According to GGA-PBEsol, tetragonal YCoFeSi2 (I-4m2, tetragonal) has a density of states within about 0.4 eV of the Fermi level of 0.613 states/eV per atom.

At the GGA-PBEsol level, PtSnO (Pca21) shows an energy of formation of -0.70 eV per atom.

According to GGA-PBEsol, LiSeAsS (Pm) has a bulk modulus of 37 GPa.

According to PET-MAD-S 1.6 (machine-learned potential), La2AuZnSiGe (P3m1) (2 + 2 superlattice) has a shear modulus (Hill average) of 39.74 GPa, a Young's modulus (Hill average) of 100.9 GPa, a Poisson's ratio (Hill average) of 0.269, a longitudinal speed of sound in a polycrystal of 4.071 km/s, a transverse speed of sound in a polycrystal of 2.287 km/s and an elastic Debye temperature of 265.1 K.

At the r²SCAN level, YLuNi4Sb2 (P-3m1) (2 + 2 superlattice) shows a density of states within about 0.4 eV of the Fermi level of 0.593 states/eV per atom.

At the HSE level, orthorhombic Hf2CoNi (Amm2, orthorhombic) (remark: doubtful: it includes the strain energy of another functional's geometry) shows an energy of formation of -0.32 eV per atom.

At the GGA-PBEsol level, tetragonal La2Pd4Sb2AsP (P-4m2, tetragonal) ((1+1) SL) shows a density of states within about 0.4 eV of the Fermi level of 0.370 states/eV per atom.

According to PET-MAD-S 1.6 (machine-learned potential), SrCuAlN (P4/nmm) has a bulk modulus of 81 GPa.

According to r²SCAN, Hf2Al (Cmcm) has a density of states within about 0.4 eV of the Fermi level of 0.736 states/eV per atom.

At the vdW-DF-C09 level, rhombohedral AuAg (R-3m, rhombohedral) shows an energy of formation of -0.05 eV per atom. In the lab, Ag0.5Au0.5 (alloy, Fm-3m) shows a formation enthalpy of -0.95 kcal/mol (solid solution).

At the MACE-MPA-0 (machine-learned potential) level, rhombohedral GaAlO3 (R3c, rhombohedral) shows an energy of formation of -2.58 eV per atom.

At the WC level, tetragonal Sc3Ru2Co (P4/mmm, tetragonal) shows a density of states within about 0.4 eV of the Fermi level of 0.807 states/eV per atom.